Computed values

formula  case  functional  remark  barrier to ferroelectric switching [meV per 10-atom cell]
CuInP2S6-type CuLaP2S6 monolayer  uniform polarization reversal at fixed lattice  HSE06 on r2SCAN+rVV10 geometries  not checked against measurements; not at this method's own saddle  269.02